We ran PBEsol on HSE06 geometries on the (C_O + Ga_Zr) complex in monoclinic zirconium dioxide [P2_1/c] (charge +2, spin 1/2, on the O site with 3 Zr at a mean 2.09 Å, about C1 symmetry, nucleus: Zr with 7 O at 2.05 to 2.28 Å, 3.11 Å from the atom with the most spin) and found that its e²qQ/h (⁹¹Zr) is -20.6 MHz and its atomic spin population (Voronoi partitioning) is 0.008 electrons.